Computed values

At the optB88-vdW on rev-vdW-DF2 geometries level, an ordered monolayer of the carboxylic acid C8H8O2 (R-COOH → RCOO* + H*, R = benzyl, H* on a surface anion) on pristine (10-10) face of AlN (3.24 molecules per nm², 1 per cell) (remark: not checked against measurements) shows a monolayer formation energy per molecule from the uncoated substrate and the vapor (negative values favorable) of -5.28 eV. At the r2SCAN+rVV10 on rev-vdW-DF2 geometries level, an ordered monolayer of the phosphonic acid C18H39O3P (R-PO(OH)2 → RPO3H* + ½ H2, R = octadecyl) on bare WC(0001), ending in W (3.42 molecules per nm², 1 per cell) (remark: not checked against measurements) shows a monolayer formation energy per molecule from the uncoated substrate and the vapor (negative values favorable) of -4.06 eV and a work function of the surface without the monolayer of 5.15 eV. At the BEEF-vdW on rev-vdW-DF2 geometries level, an ordered monolayer of the carboxylic acid C7H6O2 (R-COOH → RCOO* + H*, R = phenyl, H* on a surface anion) on bare rutile GeO2(110) (3.74 molecules per nm², 2 per cell) (remark: not checked against measurements; sensitive to the slab's thickness) shows a monolayer formation energy per molecule from the uncoated substrate and the vapor (negative values favorable) of -1.63 eV. According to r2SCAN+rVV10 on rev-vdW-DF2 geometries, an ordered monolayer of the silanetriol C11H24O3Si (O-H* + R-Si(OH)3 → O-Si(OH)2R* + H2O, R = undec-10-enyl) on fully OH-capped 4H-SiC(0001) surface, one OH per topmost Si (4.07 molecules per nm², 1 per cell) (remark: not checked against measurements; on the hexagonally stacked one of this polytype's two terraces; the silanes aren't cross-linked) has a monolayer formation energy per molecule from the uncoated substrate and the vapor (negative values favorable) of -1.25 eV. At the r2SCAN+rVV10 on rev-vdW-DF2 geometries level, an ordered monolayer of the phosphonic acid C18H39O3P (R-PO(OH)2 → RPO3* + H2, R = octadecyl) on Ir(111) (clean surface) (5.24 molecules per nm², 1 per cell) (remark: not checked against measurements; a thicker slab probably binds a little more strongly) shows a monolayer formation energy per molecule from the uncoated substrate and the vapor (negative values favorable) of -2.48 eV. At the optB88-vdW on rev-vdW-DF2 geometries level, an ordered monolayer of the thiol C11H25NS (R-SH → RS* + ½ H2, R = 11-aminoundecyl) on Mo(110) (clean surface) (4.77 molecules per nm², 1 per cell) (remark: not checked against measurements) shows a monolayer formation energy per molecule from the uncoated substrate and the vapor (negative values favorable) of -3.74 eV. According to r2SCAN+rVV10 on rev-vdW-DF2 geometries, an ordered monolayer of the alcohol C10H5F17O (R-OH → RO* + H*, R = 1H,1H,2H,2H-perfluorodecyl, H* on a surface anion) on clean wz-ZnO(10-10) surface (2.39 molecules per nm², 2 per cell) (remark: not checked against measurements; protons moved, so the layer isn't quite the equation's product) has a monolayer formation energy per molecule from the uncoated substrate and the vapor (negative values favorable) of -2.24 eV. According to r2SCAN+rVV10 on rev-vdW-DF2 geometries, an ordered monolayer of the carboxylic acid C7H5F9O2 (R-COOH → RCOO* + H*, R = 1H,1H,2H,2H-perfluorohexyl, H* on a surface anion) on pristine (110) surface of rutile SnO<sub>2</sub> (2.33 molecules per nm², 1 per cell) (remark: not checked against measurements; sensitive to the slab's thickness) has a monolayer formation energy per molecule from the uncoated substrate and the vapor (negative values favorable) of -3.46 eV. According to BEEF-vdW on rev-vdW-DF2 geometries, an ordered monolayer of the phosphonic acid C11H25O4P (R-PO(OH)2 → RPO3H* + ½ H2, R = 11-hydroxyundecyl) on pristine (100) face of TiN (3.2 molecules per nm², 2 per cell) (remark: not checked against measurements) has a monolayer formation energy per molecule from the uncoated substrate and the vapor (negative values favorable) of -3.34 eV and a work function of the surface without the monolayer of 3.14 eV. At the r2SCAN+rVV10 on rev-vdW-DF2 geometries level, an ordered monolayer of the silanetriol C6H8O3Si (O-H* + R-Si(OH)3 → O-Si(OH)2R* + H2O, R = phenyl) on α-quartz SiO2(10-10) with 7.6 vicinal silanols per nm² (3.82 molecules per nm², 2 per cell) (remark: not checked against measurements; the silanes aren't cross-linked) shows a monolayer formation energy per molecule from the uncoated substrate and the vapor (negative values favorable) of -0.78 eV. According to optB88-vdW on rev-vdW-DF2 geometries, an ordered monolayer of the phosphonic acid C6H6F9O3P (R-PO(OH)2 → RPO3H* + ½ H2, R = 1H,1H,2H,2H-perfluorohexyl) on bare Au(111) (2.29 molecules per nm², 1 per cell) (remark: not checked against measurements; without the herringbone reconstruction) has a monolayer formation energy per molecule from the uncoated substrate and the vapor (negative values favorable) of -1.14 eV. According to optB88-vdW on rev-vdW-DF2 geometries, an ordered monolayer of the silanetriol C18H40O3Si (O-H* + R-Si(OH)3 → O-Si(OH)2R* + H2O, R = octadecyl) on Si(111), with one OH on each top Si atom (3.13 molecules per nm², 2 per cell) (remark: not checked against measurements; the silanes aren't cross-linked) has a monolayer formation energy per molecule from the uncoated substrate and the vapor (negative values favorable) of -3.13 eV. According to optB88-vdW on rev-vdW-DF2 geometries, an ordered monolayer of the phosphonic acid C11H26NO3P (R-PO(OH)2 → RPO3H* + H*, R = 11-aminoundecyl, H* on a surface anion) on pristine (10-10) face of GaN (4.06 molecules per nm², 2 per cell) (remark: not checked against measurements; protons moved, so the layer isn't quite the equation's product) has a monolayer formation energy per molecule from the uncoated substrate and the vapor (negative values favorable) of -5.80 eV. According to BEEF-vdW on rev-vdW-DF2 geometries, an ordered monolayer of the sulfonic acid C6H6O3S (R-SO3H → RSO3* + ½ H2, R = phenyl) on Pt(111) (clean surface) (4.28 molecules per nm², 2 per cell) (remark: not checked against measurements; includes a rearrangement of the surface) has a monolayer formation energy per molecule from the uncoated substrate and the vapor (negative values favorable) of -0.24 eV. At the BEEF-vdW on rev-vdW-DF2 geometries level, an ordered monolayer of the sulfonic acid C6H6O3S (R-SO3H → RSO3* + H*, R = phenyl, H* on a surface anion) on bare MgO(100) (4.55 molecules per nm², 2 per cell) (remark: not checked against measurements) shows a monolayer formation energy per molecule from the uncoated substrate and the vapor (negative values favorable) of -1.67 eV. At the BEEF-vdW on rev-vdW-DF2 geometries level, an ordered monolayer of the thiol C10H5F17S (R-SH → RS* + ½ H2, R = 1H,1H,2H,2H-perfluorodecyl) on Al(111) (clean surface) (2.42 molecules per nm², 1 per cell) (remark: not checked against measurements; a thicker slab binds a little more weakly) shows a monolayer formation energy per molecule from the uncoated substrate and the vapor (negative values favorable) of -1.84 eV. According to BEEF-vdW on rev-vdW-DF2 geometries, an ordered monolayer of the sulfonic acid C4H10O3S (R-SO3H → RSO3* + H*, R = butyl, H* on a surface anion) on bare tetragonal SrTiO3(001), SrO-ended (3.3 molecules per nm², 1 per cell) (remark: not checked against measurements) has a monolayer formation energy per molecule from the uncoated substrate and the vapor (negative values favorable) of -2.97 eV. At the BEEF-vdW on rev-vdW-DF2 geometries level, an ordered monolayer of the phosphonic acid C10H6F17O3P (R-PO(OH)2 → RPO3* + H2, R = 1H,1H,2H,2H-perfluorodecyl) on bare Rh(111) (3.22 molecules per nm², 2 per cell) (remark: not checked against measurements) shows a monolayer formation energy per molecule from the uncoated substrate and the vapor (negative values favorable) of -1.28 eV and a work function of the surface without the monolayer of 5.36 eV. According to BEEF-vdW on rev-vdW-DF2 geometries, an ordered monolayer of the phosphonic acid C8H19O3P (R-PO(OH)2 → RPO3H* + ½ H2, R = octyl) on pristine (110) face of NiAl (4.33 molecules per nm², 1 per cell) (remark: not checked against measurements) has a monolayer formation energy per molecule from the uncoated substrate and the vapor (negative values favorable) of -2.62 eV and a work function of the surface without the monolayer of 4.93 eV. According to BEEF-vdW on rev-vdW-DF2 geometries, an ordered monolayer of the thiol C11H25NS (R-SH → RS* + ½ H2, R = 11-aminoundecyl) on Cu(100) (clean surface) (4.51 molecules per nm², 2 per cell) (remark: not checked against measurements; without the metal adatoms that real thiolates bind) has a monolayer formation energy per molecule from the uncoated substrate and the vapor (negative values favorable) of -1.85 eV. According to rev-vdW-DF2, an ordered monolayer of the thiol C8H18S (R-SH → RS* + ½ H2, R = octyl) on bare CoSi2(111), ending in a Si-Co-Si trilayer (3.28 molecules per nm², 2 per cell) (remark: not checked against measurements) has a monolayer formation energy per molecule from the uncoated substrate and the vapor (negative values favorable) of -2.04 eV, an energy change per unit area on reaction of the gas with the uncoated surface (negative if energy is released) of -6.7 eV/nm² and a work function of the surface without the monolayer of 5.32 eV. According to BEEF-vdW on rev-vdW-DF2 geometries, an ordered monolayer of the alcohol C12H26O (R-OH → RO* + H*, R = dodecyl, H* on a surface anion) on pristine (110) face of RuO<sub>2</sub> (5.1 molecules per nm², 2 per cell) (remark: not checked against measurements; r2SCAN+rVV10's magnetism here may be an artefact; protons moved, so the layer isn't quite the equation's product; without spin, though the layer may be magnetic) has a monolayer formation energy per molecule from the uncoated substrate and the vapor (negative values favorable) of -1.82 eV. At the optB88-vdW on rev-vdW-DF2 geometries level, an ordered monolayer of the sulfonic acid C4H10O3S (R-SO3H → RSO3* + ½ H2, R = butyl) on Ni(111) (clean surface) (3.21 molecules per nm², 1 per cell) (remark: not checked against measurements) shows a monolayer formation energy per molecule from the uncoated substrate and the vapor (negative values favorable) of -1.66 eV. At the r2SCAN+rVV10 on rev-vdW-DF2 geometries level, an ordered monolayer of the alcohol C4H10O (R-OH → RO* + ½ H2, R = butyl) on Ag(111) (clean surface) (3.97 molecules per nm², 2 per cell) (remark: not checked against measurements) shows a monolayer formation energy per molecule from the uncoated substrate and the vapor (negative values favorable) of -0.18 eV and a work function of the surface without the monolayer of 4.53 eV. According to rev-vdW-DF2, an ordered monolayer of the carboxylic acid C12H22O2 (R-COOH → RCOO* + ½ H2, R = undec-10-enyl) on Co(0001) (clean surface) (3.81 molecules per nm², 1 per cell) (remark: not checked against measurements) has a monolayer formation energy per molecule from the uncoated substrate and the vapor (negative values favorable) of -1.87 eV, an energy change per unit area on reaction of the gas with the uncoated surface (negative if energy is released) of -7.1 eV/nm² and a work function of the surface without the monolayer of 5.22 eV. At the BEEF-vdW on rev-vdW-DF2 geometries level, an ordered monolayer of the amine C10H6F17N (R-NH2 → RNH2*, R = 1H,1H,2H,2H-perfluorodecyl) on Ru(0001) (clean surface) (3.17 molecules per nm², 2 per cell) (remark: not checked against measurements) shows a monolayer formation energy per molecule from the uncoated substrate and the vapor (negative values favorable) of -1.67 eV and a work function of the surface without the monolayer of 5.24 eV. According to rev-vdW-DF2, an ordered monolayer of the thiol C8H18S (R-SH → RS* + ½ H2, R = octyl) on pristine (110) face of RuAl (5.32 molecules per nm², 2 per cell) (remark: not checked against measurements; r2SCAN+rVV10's magnetism here may be an artefact) has a monolayer formation energy per molecule from the uncoated substrate and the vapor (negative values favorable) of -2.57 eV, an energy change per unit area on reaction of the gas with the uncoated surface (negative if energy is released) of -13.7 eV/nm² and a work function of the surface without the monolayer of 4.95 eV. At the r2SCAN+rVV10 on rev-vdW-DF2 geometries level, an ordered monolayer of the carboxylic acid C13H26O2 (R-COOH → RCOO* + ½ H2, R = dodecyl) on Nb(110) (clean surface) (4.34 molecules per nm², 1 per cell) (remark: not checked against measurements; a carboxylate has bent over, and binds through its carbon too) shows a monolayer formation energy per molecule from the uncoated substrate and the vapor (negative values favorable) of -4.36 eV. At the rev-vdW-DF2 level, an ordered monolayer of the amine C10H6F17N (R-NH2 → RNH2*, R = 1H,1H,2H,2H-perfluorodecyl) on Ta(110) (clean surface) (3.26 molecules per nm², 1 per cell) (remark: not checked against measurements) shows a monolayer formation energy per molecule from the uncoated substrate and the vapor (negative values favorable) of -1.69 eV, an energy change per unit area on reaction of the gas with the uncoated surface (negative if energy is released) of -5.5 eV/nm² and a work function of the surface without the monolayer of 4.95 eV. According to r2SCAN+rVV10 on rev-vdW-DF2 geometries, an ordered monolayer of the phosphonic acid C12H24F3O3P (R-PO(OH)2 → RPO3H* + H*, R = 12,12,12-trifluorododecyl, H* on a surface anion) on pristine anatase TiO<sub>2</sub>(101) (3.45 molecules per nm², 2 per cell) (remark: not checked against measurements) has a monolayer formation energy per molecule from the uncoated substrate and the vapor (negative values favorable) of -3.33 eV. According to optB88-vdW on rev-vdW-DF2 geometries, an ordered monolayer of the thiol C18H38S (R-SH → RS* + H*, R = octadecyl, H* on a surface anion) on clean h-La<sub>2</sub>O<sub>3</sub>(0001) surface (3.74 molecules per nm², 2 per cell) (remark: not checked against measurements; includes a rearrangement of the surface) has a monolayer formation energy per molecule from the uncoated substrate and the vapor (negative values favorable) of -3.38 eV. According to optB88-vdW on rev-vdW-DF2 geometries, an ordered monolayer of the amine C12H27N (R-NH2 → RNH2*, R = dodecyl) on bare θ-TaN(0001), ending in Ta (5.38 molecules per nm², 2 per cell) (remark: not checked against measurements; the uncoated surface has a lower, rebuilt form) has a monolayer formation energy per molecule from the uncoated substrate and the vapor (negative values favorable) of -2.35 eV.